Simulation summary

Within r²SCAN, Au1 V6 [R-3] is found to have a mean Bader basin volume (V) of 12.6 Å³ and a mean Bader basin volume (Au) of 21.0 Å³.